Computed values

[r²SCAN+rVV10] amorphous SiO2 with 4.1 OH per nm², etch step (*O)2SiF2 + HCl(g) + NH3(g) → (*O)SiClF2 + *OH + NH3(g) (HCl breaking the Si-O back bond, with NH3 as the proton's relay; once the site has reacted with 1 HF), at the Si that starts bonded to F at 1.57, F at 1.58, O at 1.60 and O at 1.61 Å, whose 1.61 Å bond breaks, 1.45 nm² cell (remark: this method missed its lab check on barriers; a higher saddle may lie on the way; one patch of a glass that a learned potential made; one site of one small amorphous model; the saddle covers only a later part of the step; the surface is metastable, as it has a lower form): transition-state energy (relative to the separated reactants) = -0.70 eV
[PBE0-D3(BJ) on r²SCAN+rVV10 geometries] As2Se3 glass, reaction As-Se + HF → As-F + H-Se of one molecule with one As-Se bond, search over bonds of this kind, lowest result (remark: barely checked against measurements; a learned potential made the glass; probably about 0.2 eV too low, to judge by coupled cluster on molecules): transition-state energy (relative to the free gas and the empty glass) = 0.68 eV
[r²SCAN+rVV10] GeS2 glass, reaction Ge-S + NH3 → Ge-NH2 + H-S of one molecule with one Ge-S bond, site selected for a low-lying product state, Ge–S distance 2.42 Å, first shell of 2 S for the attacked Ge and 2 Ge for the leaving S, Ge–S–Ge = 89° (remark: barely checked against measurements; a learned potential made the glass; probably about 0.2 eV too low, to judge by coupled cluster on molecules; the highest of 2 saddles; includes a lasting rearrangement of the glass): transition-state energy (relative to the free gas and the empty glass) = 0.33 eV
[rev-vdW-DF2 on r²SCAN+rVV10 geometries] hydrogenated amorphous silicon carbide (SiC:H) with 42% H (modelled as Si40C44H60), reaction Si-H + HBr → Si-Br + H2 of one molecule with one Si-H bond, at one 1.49 Å bond picked as typical, with the attacked Si bonded to 2 H and 2 C, and the leaving H to 1 Si (remark: barely checked against measurements; the glass is a bond-switching model; probably about 0.2 eV too low, to judge by coupled cluster on molecules): transition-state energy (relative to the free gas and the empty glass) = 1.42 eV, activation barrier (from the molecule's lowest state beside the bond) = 0.99 eV
[r²SCAN+rVV10] Si4O5N2 glass, reaction Si-N + HCl → Si-Cl + H-N of one molecule with one Si-N bond, one representative bond, length 1.73 Å, reacting Si center with 2 O and 2 N neighbors, departing N with 3 Si at 107° and 129° relative to the bond (remark: barely checked against measurements; a learned potential made the glass; probably about 0.2 eV too low, to judge by coupled cluster on molecules; the attacked bond doesn't fully break): transition-state energy (relative to the free gas and the empty glass) = 1.35 eV, activation barrier (from the molecule's lowest state beside the bond) = 1.83 eV
[r²SCAN+rVV10] Ge(100) 2×1 with both atoms of every dimer bearing one F, etch step (*Ge)GeF3 + Br(g) → *Ge• + GeBrF3(g) (Br• breaking the last Ge-Ge back bond; once the site has reacted with 2 F2), lateral cell area of 1.28 nm² (remark: this method missed its lab check on barriers; a barrierless path may exist; any barrier to the etchant's arrival is left out; its electronic state is in doubt; semilocal DFT tends to lower or remove radicals' barriers; the saddle covers only a later part of the step; without the halogen atom's spin-orbit coupling): transition-state energy (relative to the separated reactants) = -1.29 eV
[r²SCAN+rVV10] Si30B8O72 glass (a borosilicate with cation ratio B:Si = 4:15), reaction Si-O + HCl → Si-Cl + H-O of one molecule with one Si-O bond, one representative site, d(Si–O) = 1.62 Å, ∠Si–O–Si = 151°, attacked Si bound to 4 O, leaving O to 2 Si (remark: barely checked against measurements; the glass is a bond-switching model; probably about 0.2 eV too low, to judge by coupled cluster on molecules): transition-state energy (relative to the free gas and the empty glass) = 1.53 eV, activation barrier (from the molecule's lowest state beside the bond) = 1.98 eV
[rev-vdW-DF2 on r²SCAN+rVV10 geometries] amorphous Si36F8O68 representing fluorosilicate glass (SiOF) with 7 at.% F, reaction Si-O + HBr → Si-Br + H-O of one molecule with one Si-O bond, at one 1.59 Å bond picked as typical, with the attacked Si bonded to 1 F and 3 O, and the leaving O to 2 Si at an angle of 153° to the bond (remark: barely checked against measurements; the glass is a bond-switching model; probably about 0.2 eV too low, to judge by coupled cluster on molecules; the attacked bond doesn't fully break): transition-state energy (relative to the free gas and the empty glass) = 1.53 eV, activation barrier (from the molecule's lowest state beside the bond) = 1.71 eV
[PBE0-D3(BJ) on r²SCAN+rVV10 geometries] HfSiO4 glass, reaction Si-O + NH3 → Si-NH2 + H-O of one molecule with one Si-O bond, one representative site, d(Si–O) = 1.62 Å, ∠Si–O–Si = 133°, attacked Si bound to 4 O, leaving O to 2 Si (remark: barely checked against measurements; a learned potential made the glass; other bonds change too; probably about 0.2 eV too low, to judge by coupled cluster on molecules; the search is unsure in glasses with a metal; a higher saddle may lie on the way; the search may have missed a lower form): transition-state energy (relative to the free gas and the empty glass) = 0.81 eV
[r²SCAN on r²SCAN+rVV10 geometries] Na2Si2O5 glass, reaction Na-O + H2 → Na-H + H-O of one molecule with one Na-O bond, at one 2.34 Å bond picked for a low transition state and for a low product, with the attacked Na bonded to 4 O, and the leaving O to 1 Si and 3 Na at angles of 101°, 104° and 135° to the bond (remark: barely checked against measurements; a learned potential made the glass; other bonds change too; probably about 0.2 eV too low, to judge by coupled cluster on molecules; the search is unsure in glasses with a metal; the attacked bond doesn't fully break): transition-state energy (relative to the free gas and the empty glass) = 1.02 eV, activation barrier (from the molecule's lowest state beside the bond) = 1.07 eV
[rev-vdW-DF2 on r²SCAN+rVV10 geometries] ZrSiO4 glass, reaction Si-O + NH3 → Si-NH2 + H-O of one molecule with one Si-O bond, search over bonds of this kind, lowest result (remark: barely checked against measurements; a learned potential made the glass; probably about 0.2 eV too low, to judge by coupled cluster on molecules; the search is unsure in glasses with a metal; a higher saddle may lie on the way): transition-state energy (relative to the free gas and the empty glass) = 0.20 eV
[ωB97M-V//r²SCAN+rVV10] fluorinated wurtzite ZnO(10-10), with 11.9 F per nm², ligand transfer F* + TiBr4 → Br* + TiFBr3, which hands Br to a top Zn atom (originally bonded to 4 F and 1 O), 1.34 nm² cell (remark: r2SCAN+rVV10 missed its lab check on barriers; a higher saddle may lie on the way; a lower path may exist; the barrier may be largely the molecule's release from another site; the surface is metastable, as it has a lower form): transition-state energy (relative to the separated reactants) = -0.81 eV, reverse barrier (from the adsorbed products) = 0.82 eV
[rev-vdW-DF2 on r²SCAN+rVV10 geometries] porous carbon-doped oxide (SiCOH) with a methyl-to-silicon ratio of 2:3 (Si27C18O45H54 supercell), reaction Si-CH3 + H2S → Si-SH + CH4 of one molecule with one Si-CH3 bond, at one 1.84 Å bond picked as typical, with the attacked Si bonded to O at 1.62, O at 1.62, O at 1.64 and C at 1.84 Å, and the leaving C to H at 1.09, H at 1.09, H at 1.10 and Si at 1.84 Å at angles of 111°, 111° and 111° to the bond (remark: barely checked against measurements; the glass is a bond-switching model; probably about 0.2 eV too low, to judge by coupled cluster on molecules): transition-state energy (relative to the free gas and the empty glass) = 2.18 eV, activation barrier (from the molecule's lowest state beside the bond) = 2.52 eV
[PBE0-D3(BJ) on r²SCAN+rVV10 geometries] sp²-bonded amorphous BN, reaction B-N + H2S → B-SH + H-N of one molecule with one B-N bond, search over bonds of this kind, lowest result (remark: barely checked against measurements; the glass is a bond-switching model; probably about 0.2 eV too low, to judge by coupled cluster on molecules): transition-state energy (relative to the free gas and the empty glass) = 0.09 eV
[PBE0-D3(BJ) on r²SCAN+rVV10 geometries] InGaZnO4 glass, reaction In-O + NH3 → In-NH2 + H-O of one molecule with one In-O bond, one typical bond of length 2.13 Å, attacked In linked to 5 O, leaving O linked to 1 Ga, 2 Zn and 1 In making 110°, 114° and 116° with the bond (remark: barely checked against measurements; a learned potential made the glass; other bonds change too; probably about 0.2 eV too low, to judge by coupled cluster on molecules; the search is unsure in glasses with a metal): transition-state energy (relative to the free gas and the empty glass) = 2.02 eV
[r²SCAN+rVV10] La2Si2O7 glass, reaction Si-O + HF → Si-F + H-O of one molecule with one Si-O bond, one representative site, d(Si–O) = 1.66 Å, ∠Si–O–Si = 118°, attacked Si bound to 4 O, leaving O to 2 Si (remark: barely checked against measurements; a learned potential made the glass; other bonds change too; probably about 0.2 eV too low, to judge by coupled cluster on molecules; the search is unsure in glasses with a metal; the highest of 2 saddles; the attacked bond doesn't fully break): transition-state energy (relative to the free gas and the empty glass) = 0.54 eV
[r²SCAN+rVV10] BPSG with an atomic ratio B:P:Si = 3:2:14 (modeled as Si28B6P4O75), reaction Si-O + HCl → Si-Cl + H-O of one molecule with one Si-O bond, one representative site, d(Si–O) = 1.61 Å, ∠Si–O–Si = 147°, attacked Si bound to 4 O, leaving O to 2 Si (remark: barely checked against measurements; the glass is a bond-switching model; probably about 0.2 eV too low, to judge by coupled cluster on molecules; the highest of 2 saddles): transition-state energy (relative to the free gas and the empty glass) = 1.51 eV, activation barrier (from the molecule's lowest state beside the bond) = 1.93 eV
[PBE0-D3(BJ) on r²SCAN+rVV10 geometries] amorphous ZnSnO3, reaction Zn-O + H2 → Zn-H + H-O of one molecule with one Zn-O bond, at one 2.06 Å bond picked as typical, with the attacked Zn bonded to 5 O, and the leaving O to 2 Sn and 2 Zn at angles of 104°, 109° and 110° to the bond (remark: barely checked against measurements; a learned potential made the glass; probably about 0.2 eV too low, to judge by coupled cluster on molecules; the search is unsure in glasses with a metal; reducing the cations instead may be far more favourable; the attacked bond doesn't fully break; a higher saddle may lie on the way): transition-state energy (relative to the free gas and the empty glass) = 1.64 eV, activation barrier (from the molecule's lowest state beside the bond) = 0.90 eV
[rev-vdW-DF2 on r²SCAN+rVV10 geometries] LaAlO3 glass, reaction La-O + H2 → La-H + H-O of one molecule with one La-O bond, attack on the La of one LaO6 unit, at a 2.22 Å bond selected for a low-lying product, leaving O shared by 3 La at 118° and 127° to that bond (remark: barely checked against measurements; a learned potential made the glass; probably about 0.2 eV too low, to judge by coupled cluster on molecules; the search is unsure in glasses with a metal; the attacked bond doesn't fully break): transition-state energy (relative to the free gas and the empty glass) = 0.63 eV, activation barrier (from the molecule's lowest state beside the bond) = 0.51 eV
[rev-vdW-DF2 on r²SCAN+rVV10 geometries] Zn2SiO4 glass, reaction Zn-O + H2 → Zn-H + H-O of one molecule with one Zn-O bond, at one representative 1.87 Å Zn–O bond, attacked Zn coordinated by 4 O, leaving O by 1 Si and 2 Zn at 111° and 127° to that bond (remark: barely checked against measurements; a learned potential made the glass; probably about 0.2 eV too low, to judge by coupled cluster on molecules; the search is unsure in glasses with a metal; reducing the cations instead may be far more favourable): transition-state energy (relative to the free gas and the empty glass) = 1.69 eV, activation barrier (from the molecule's lowest state beside the bond) = 1.69 eV
[rev-vdW-DF2 on r²SCAN+rVV10 geometries] glassy SiO_x at x = 1.75 (Si40O70 structural model), reaction Si-O + HCl → Si-Cl + H-O of one molecule with one Si-O bond, attack on Si bonded to 3 O and 1 Si, at one 1.65 Å bond chosen for a low-energy TS, the leaving O linking 2 Si at 135° (remark: barely checked against measurements; the glass is a bond-switching model; probably about 0.2 eV too low, to judge by coupled cluster on molecules): transition-state energy (relative to the free gas and the empty glass) = 0.27 eV, activation barrier (from the molecule's lowest state beside the bond) = 0.50 eV
[r²SCAN+rVV10] Nb2O5 glass, reaction Nb-O + H2 → Nb-H + H-O of one molecule with one Nb-O bond, for cleavage of one 1.88 Å bond chosen for its low transition- and final-state energies, with attack on Nb bound to 5 O and the leaving O bridging 2 Nb at 99° (remark: barely checked against measurements; a learned potential made the glass; probably about 0.2 eV too low, to judge by coupled cluster on molecules; the search is unsure in glasses with a metal; reducing the cations instead may be far more favourable; the attacked bond doesn't fully break): transition-state energy (relative to the free gas and the empty glass) = 0.97 eV, activation barrier (from the molecule's lowest state beside the bond) = 0.50 eV
[rev-vdW-DF2 on r²SCAN+rVV10 geometries] a-SiOCN (11 at.% H, Si40O40N18C10H14 supercell), reaction Si-N + HBr → Si-Br + H-N of one molecule with one Si-N bond, averaged over 3 representative bonds (remark: barely checked against measurements; the glass is a bond-switching model; probably about 0.2 eV too low, to judge by coupled cluster on molecules; many such bonds gave no path; at some sites the attacked bond doesn't fully break): transition-state energy (relative to the free gas and the empty glass) = 1.66 eV, activation barrier (from the molecule's lowest state beside the bond) = 2.14 eV
[PBE0-D3(BJ) on r²SCAN+rVV10 geometries] organosilicate glass (SiCOH) with one methyl group to three Si (modelled as Si30C10O55H30), reaction Si-CH3 + HBr → Si-Br + CH4 of one molecule with one Si-CH3 bond, at one 1.84 Å bond picked for a low transition state, with the attacked Si bonded to 3 O and 1 C, and the leaving C to 3 H and 1 Si at angles of 111°, 111° and 111° to the bond (remark: barely checked against measurements; the glass is a bond-switching model; probably about 0.2 eV too low, to judge by coupled cluster on molecules): transition-state energy (relative to the free gas and the empty glass) = 1.37 eV, activation barrier (from the molecule's lowest state beside the bond) = 1.78 eV